First-principles data

F_S in free-standing monolayer 2H-MoS2 under 4% biaxial tensile strain / DFT-HSE06 (remark: not checked against measurements) / zero-charge formation energy from gaseous F2 and α-S -0.33 eV
isolated F adatom on 2% biaxially compressed free-standing monolayer 2H-WSe2 / rev-vdW-DF2 (remark: a carrier spreads over the cell; its spin or shape changed in this method; not checked against measurements) / defect formation energy in the neutral charge state, with the chemical potential set by F2 gas -0.80 eV
Pb substitutional at the Te site of freestanding single-layer 2H-MoTe2 / rev-vdW-DF2 (remark: not checked against measurements) / E_f(q=0) relative to fcc Pb and solid Te 2.05 eV
isolated F adatom on 2% biaxially compressed free-standing monolayer 2H-WS2 / r2SCAN+rVV10 (remark: not checked against measurements) / defect formation energy in the neutral charge state, with the chemical potential set by F2 gas -0.44 eV